an added Y atom in a-Si<sub>3</sub>N<sub>4</sub> (+1 charge state, average over supercells) was studied in DFT-r2SCAN (remark: a learned potential made the glass), where its Bader charge of Y at the transition state of migration equals 2.02 e, its saddle-point net spin moment for migration equals 0 Bohr magnetons, its distance from Y to its nearest atom at the transition state of migration equals 2.10 Å and its E<sub>strain</sub> of the glass (transition state of migration) equals 9.27 eV. one Y atom on free-standing monolayer h-BN with a four-atom hole (one B and its three neighbours) (where it lands) was studied in r²SCAN+rVV10, where its Bader charge of Y equals 1.58 e, its m<sub>Hirshfeld</sub>(Y) equals 0.33 Bohr magnetons, its total magnetic moment equals 1 Bohr magnetons, its shortest Y-B distance equals 2.49 Å and its shortest Y-N distance equals 2.69 Å. A surface Y atom (bonded to 3 O and 3 F; 1.0 Å below the surface's top heavy atom; one of 2 alike) of bixbyite-phase Y<sub>2</sub>O<sub>3</sub> (111) surface after fluorination (9.3 × 10¹⁴ F atoms/cm²) was studied in r²SCAN on r²SCAN+rVV10 geometries (remark: one of several forms of this termination), where its ground-state QTAIM charge of Y equals 2.28 e, its final-state Bader charge of Y, including the core-hole charge equals 2.62 e and its highest minus lowest initial-state Y 3d5/2 core-level shift (CLS) among like atoms equals 0.09 eV. Within r²SCAN+rVV10, one yttrium atom on an unsupported, defect-free monolayer of 1H-MoS<sub>2</sub> (at its final position after adsorption) is found to have a Bader charge of Y of 1.70 e, a m<sub>Hirshfeld</sub>(Y) of 0.19 Bohr magnetons, a total magnetic moment of 1 Bohr magnetons, a shortest Y-S distance of 2.43 Å and a shortest Y-Mo distance of 3.46 Å.